Calculated properties

GaB<sub>3</sub>As<sub>4</sub> [R3m]
functional: DFT (PBE)
formation energy from the elements: 0.06 eV atom⁻¹